DFT results

When In5Ga3P4As4 (R3m) is calculated with DFT (PBEsol), the formation energy is -0.22 eV per atom.

We ran AM05 on trigonal PdNi6Sn4 (#156) (remark: doubtful: it includes the strain energy of another functional's geometry) and found that its formation energy is -0.12 eV per atom.

When tetragonal In2AsSb (#129) (started as P4/nmm) is calculated with hybrid DFT (HSE06) (remark: doubtful: it includes the strain energy of another functional's geometry), the formation energy is -0.03 eV per atom.

When hexagonal HfNi7 (#187) is calculated with RPA@PBEsol (remark: doubtful: it includes the strain energy of another functional's geometry), the formation energy is -0.12 eV per atom.

We ran r2SCAN+rVV10 on tetragonal V5CrRu4 (#123) and found that its formation energy is -0.28 eV per atom.

We ran MACE-MPA-0 (machine-learned potential) on tetragonal Hf5Fe4Al (#123) and found that its formation energy is -0.31 eV per atom.

We ran DFT (r2SCAN) on TaNb5C3S6 (Cm) (remark: doubtful: it includes the strain energy of another functional's geometry) and found that its formation energy is -1.07 eV per atom.

When monoclinic B5N3As2 (#8) is calculated with DFT (LDA) (remark: doubtful: it includes the strain energy of another functional's geometry), the formation energy is -0.55 eV per atom.

We ran MACE-MPA-0 (machine-learned potential) on trigonal HfMo3Se2Te6 (#156) (remark: doubtful: it includes the strain energy of another functional's geometry) and found that its formation energy is -0.49 eV per atom.

When Mo12As3P (Fm-3) is calculated with DFT (PBEsol), the formation energy is -0.10 eV per atom.

We ran mBEEF on rhombohedral Cd3Zn2Se3Te2 (#160) (remark: doubtful: it includes the strain energy of another functional's geometry) and found that its formation energy is -0.32 eV per atom.

We ran DFT (PBEsol) on In3Al2As2Sb3 (R3m) and found that its formation energy is -0.14 eV per atom.

We ran PET-OMat-S (machine-learned potential) on CeFe2In3 (P6/mmm) and found that its formation energy is 0.08 eV per atom.

When rhombohedral CuPtAl12 (#148) is calculated with MACE-MPA-0 (machine-learned potential), the formation energy is -0.13 eV per atom.

When orthorhombic CBr2S4 (#33) is calculated with DFT (PBEsol) (remark: doubtful: it includes the strain energy of another functional's geometry), the formation energy is 0.00 eV per atom.

When tetragonal ScRuSn5 (#123) is calculated with DFT (r2SCAN), the formation energy is -0.13 eV per atom.